First-principles data

PtTa<sub>2</sub>S<sub>4</sub>Se<sub>2</sub>, 2D slab
functional: r²SCAN
remark: doubtful
work function: 5.34 eV

NbOS, 2D slab
functional: r²SCAN
remark: doubtful
work function: 6.12 eV